{"compound": "rhombohedral indium gallium titanium nitride In₂Ga₂TiN₅", "space_group": "R3m, rhombohedral", "system": "on the lattice of In2Ga2AlN5", "method": "DFT-PBEsol", "density of states within about 0.2 eV of the Fermi level [states/eV per atom]": 0.272, "spin polarisation near the Fermi level [%]": -10.49, "largest spin moment on one atom [μB]": 0.273}
{"compound": "orthorhombic CaLaIrGa intermetallic", "space_group": "Amm2, orthorhombic", "method": "DFT-PBEsol", "density of states within about 0.2 eV of the Fermi level [states/eV per atom]": 0.650, "mean Fermi velocity [10⁵ m/s]": 3.440, "shear modulus (Hill average) [GPa]": 25.83, "Young's modulus (Hill average) [GPa]": 68.27, "Drude plasma energy (mean over directions) [eV]": 3.163, "resistivity times mean free path, ρλ (mean over directions) [10⁻¹⁶ Ω m²]": 20.33}
{"compound": "trigonal HfTi₂Cu₃ intermetallic", "space_group": "P3̄m1, trigonal", "method": "DFT-PBEsol", "density of states within about 0.2 eV of the Fermi level [states/eV per atom]": 0.929, "spin polarisation near the Fermi level [%]": 14.88, "shear modulus (Hill average) [GPa]": 32.78, "Young's modulus (Hill average) [GPa]": 91.22, "elastic constant C11 [GPa]": 190.8, "elastic constant C12 [GPa]": 102.5}
{"compound": "La3CAs", "space_group": "Pm-3m", "method": "DFT (LDA)", "density of states within about 0.2 eV of the Fermi level [states/eV per atom]": 0.650, "shear modulus (Hill average) [GPa]": 37.62, "Young's modulus (Hill average) [GPa]": 96.05, "elastic constant C11 [GPa]": 147.3, "elastic constant C12 [GPa]": 33.75, "elastic constant C44 [GPa]": 28.41}
{"compound": "monoclinic silver platinum germanide AgPt₇Ge₂", "space_group": "Cm, monoclinic", "method": "r2SCAN+rVV10", "remark": "doubtful", "density of states within about 0.2 eV of the Fermi level [states/eV per atom]": 0.469}
{"compound": "tetragonal MgHfZn intermetallic", "space_group": "I4mm, tetragonal", "method": "r2SCAN+rVV10", "density of states within about 0.2 eV of the Fermi level [states/eV per atom]": 0.557, "mean Fermi velocity [10⁵ m/s]": 4.832, "Drude plasma energy (mean over directions) [eV]": 4.467, "Drude plasma energy (in the basal plane) [eV]": 5.112, "Drude plasma energy (along c) [eV]": 2.757, "resistivity times mean free path, ρλ (mean over directions) [10⁻¹⁶ Ω m²]": 13.17}
{"compound": "tetragonal BeCuAgGeTe₄", "space_group": "I4̄, tetragonal", "method": "DFT (LDA)", "density of states within about 0.2 eV of the Fermi level [states/eV per atom]": 0.238}
{"compound": "TiWCoCu", "space_group": "Pmmm", "system": "+2% uniaxial strain along [001], other dimensions held", "method": "OFR2", "density of states within about 0.2 eV of the Fermi level [states/eV per atom]": 0.907, "mean Fermi velocity [10⁵ m/s]": 3.718, "energy relative to the unstrained cell [meV/atom]": 4.264, "uniaxial stress, positive in tension [GPa]": 5.652}
{"compound": "rhombohedral Nb₃V₃AlSn intermetallic", "space_group": "R3, rhombohedral", "method": "DFT-HSE06", "density of states within about 0.2 eV of the Fermi level [states/eV per atom]": 0.787}
{"compound": "AuPt3", "space_group": "Pmmm", "method": "DFT (LDA)", "density of states within about 0.2 eV of the Fermi level [states/eV per atom]": 1.421, "mean Fermi velocity [10⁵ m/s]": 3.136}
{"compound": "cubic MoRuNiAl intermetallic", "space_group": "F4̄3m, cubic", "method": "WC", "density of states within about 0.2 eV of the Fermi level [states/eV per atom]": 1.257, "mean Fermi velocity [10⁵ m/s]": 2.055, "spin polarisation near the Fermi level [%]": -24.61, "largest spin moment on one atom [μB]": 0.383}
{"compound": "TiWIrAl3", "space_group": "Amm2", "method": "DFT-HSE06", "density of states within about 0.2 eV of the Fermi level [states/eV per atom]": 0.322}
{"compound": "La2Rh4NiPdB2", "space_group": "I4/mmm", "system": "+3% uniaxial strain along [001], other dimensions held", "method": "DFT-r2SCAN", "density of states within about 0.2 eV of the Fermi level [states/eV per atom]": 0.211, "energy relative to the unstrained cell [meV/atom]": 10.76, "uniaxial stress, positive in tension [GPa]": 7.200}
{"compound": "rhombohedral strontium copper germanide SrCu₂Ge", "space_group": "R3̄m, rhombohedral", "system": "on the lattice of SrCu2Sn", "method": "DFT (LDA)", "density of states within about 0.2 eV of the Fermi level [states/eV per atom]": 0.279, "mean Fermi velocity [10⁵ m/s]": 6.465}
{"compound": "orthorhombic SiPb", "space_group": "Iba2, orthorhombic", "method": "DFT-r2SCAN", "density of states within about 0.2 eV of the Fermi level [states/eV per atom]": 0.258}
{"compound": "tetragonal VRh₃Ga₂ intermetallic", "space_group": "P4/mmm, tetragonal", "method": "MS2", "density of states within about 0.2 eV of the Fermi level [states/eV per atom]": 0.463}